| compound | symmetry | method | remark | energy of formation [eV/atom] |
|---|---|---|---|---|
| tetragonal ordered CdS0.2Te0.8 | I4/m | r2SCAN meta-GGA | - | -0.44 |
| cubic In1 Ni1 Sb1 | F-43m | DFT-LDA | - | -0.11 |
| trigonal Pd7 Rh2 | P-31m | PET-MAD-S 1.6 (machine-learned potential) | - | 0.03 |
| monoclinic ordered In0.5Al0.5Se0.5S0.5 | Cm | r2SCAN meta-GGA | - | -0.87 |
| tetragonal Ca1 La4 N4 | I4/m | SG4 | doubtful: it includes the strain energy of another functional's geometry | -1.14 |
| monoclinic N5 Ti6 | C2/m | r²SCAN+D3(BJ)-ATM | - | -1.91 |
| monoclinic Ge1 Li2 Se4 Zr1 | P2/m | DFT (PBEsol) | - | -1.06 |
| Y5AsSb4 | I4/mmm | SevenNet-0 (machine-learned potential) | - | -1.23 |
| orthorhombic Ca1 S4 Sn2 | Ama2 | PET-OMAD-S (machine-learned potential) | - | -0.89 |
| orthorhombic Ac4 Cl5 Co1 | Immm | SevenNet-l3i5 (machine-learned potential) | - | -1.76 |
| orthorhombic Co1 Ni5 Pd1 Sb1 | I212121 | PET-OMat-S (machine-learned potential) | - | -0.03 |
| monoclinic Ge1 Pt1 Sb1 | P21/c | HSE06 hybrid DFT | doubtful: it includes the strain energy of another functional's geometry | -0.56 |